Simulation summary

WTa2Mo3 (Cmm2) / SevenNet-l3i5 (machine-learned potential) / formation energy: -0.09 eV/atom
NaNbS2 (P-6m2) / WC (remark: doubtful: it includes the strain energy of another functional's geometry) / formation energy: -1.40 eV/atom
Ta₂V (P4/nmm) / DFT (PBEsol) / frequency of the lowest Γ-point optical mode (negative values denote imaginary frequencies): 54.37 cm⁻¹
akimotoite (MgSiO3) (R-3) / DFT (PBEsol) / formation energy: -2.87 eV/atom; vs measured: formation enthalpy -1486.6 kJ/mol (ilmenite, 298.15 K)
Ti₆AlSb₂ (P-62m) / SevenNet-l3i5 (machine-learned potential) (remark: doubtful: it relaxed to a cell whose proportions differ from the given one's by over 8%; without LO-TO splitting) / maximum zone-center phonon frequency (no LO-TO splitting): 334 cm⁻¹
NaAlNH (P6₃mc) / HSE06 hybrid DFT / density ρ: 2.390 g cm⁻³ / average nearest-neighbour interatomic distance: 1.875 Å / lattice constant a: 3.123 Å / cell length c: 10.69 Å / mean N-site bond distance (CN = 3): 1.878 Å
Sr₃AsCl₃ (Pm-3m) / r2SCAN+D3(BJ) / formation energy: -2.40 eV/atom
AlGaSSe2 (R3m) / HSE06+D3 / frequency of the lowest Γ-point optical mode (negative values denote imaginary frequencies): 43.00 cm⁻¹